Task: estimate the r²SCAN+rVV10 result for ScOCl (space group Pmmn).
Answer: magnetic moment 0.0 Bohr magnetons per atom

Q: What does r2SCAN meta-GGA give for CuMn2F6 (space group P321)?
A: The largest atom-resolved magnetic moment is 4.23 Bohr magnetons, the Js is 0.60 T and the FM stabilisation energy against the most favourable competing order is -2.6 meV per magnetic atom.

Task: estimate the r²SCAN+U result for tetragonal Cs2CrSnCl6 (space group I4/mmm).
Answer: formation energy from the elements -1.7 eV atom⁻¹

Task: estimate the r²SCAN+rVV10 result for orthorhombic TlBiS3 (space group Pnma).
Answer: magnetic moment 0.0 Bohr magnetons per atom

Task: estimate the r2SCAN meta-GGA result for tetragonal CeRuP (space group I4_1md).
Answer: mass per unit volume 7.91 g/cm3, energy relative to competing phases 92 meV per atom, atomization energy per atom 5.64 eV atom⁻¹ and N(EF) 0.81 per eV per atom

Q: What does r²SCAN+U give for Cs9Cr5O12Cl12 (space group I4/m) (remark: the magnetic order is undecided)?
A: The largest atom-resolved magnetic moment is 2.77 Bohr magnetons, the Js is 0.03 T and the FM stabilisation energy against the most favourable competing order is 0.0 meV per magnetic atom.

Task: estimate the HSE06 hybrid DFT result for rhombohedral LaLuO3 (space group R-3c).
Answer: magnetic moment 0.0 Bohr magnetons per atom

Task: estimate the an optimally tuned hybrid (PBE-based, with a spin-orbit correction) result for monoclinic Cd3TeO6.
Answer: computed direct–fundamental bandgap difference (optimally tuned hybrid functional) 0.00 eV

Q: What does r2SCAN meta-GGA give for Cu5ScS4 (space group P2/m)?
A: The V/N is 16 Å^3/atom.

Q: What does HSE06 hybrid DFT give for orthorhombic ordered In0.25Al0.75As (space group Pmn2_1)?
A: The computed lowest direct bandgap is 2.17 eV.

Q: What does r2SCAN meta-GGA give for hexagonal KCaSb (space group P6_3/mmc)?
A: The computed lowest direct bandgap is 1.29 eV.

Task: estimate the r2SCAN meta-GGA result for KMgFe4As4 (space group P4/mmm).
Answer: magnetic moment 0.0 Bohr magnetons per atom

Q: What does r2SCAN meta-GGA give for trigonal CaGdCu2Ge2 (space group P-3m1)?
A: The V/N is 20 Å^3/atom.

Q: What does optB86b-vdW give for BaBO2Cl (space group P21)?
A: The V/N is 19 Å^3/atom.

Q: What does r2SCAN meta-GGA give for tetragonal ScTa4N5 (space group I4/m)?
A: The computed energy gap is 0.0 eV.

Q: What does r2SCAN meta-GGA give for monoclinic SrNpF5 (space group Cc)?
A: The formation energy from the elements is -4.2 eV atom⁻¹.